Simulation summary

- BCaRu(101) slab (space group P4/nmm), 10.6 Å thin film: r²SCAN nearest-neighbor distance averaged over all atoms 2.325 Å, vertical distance between the film's topmost and bottommost nuclei 9.294 Å, shortest interatomic distance d_min 2.031 Å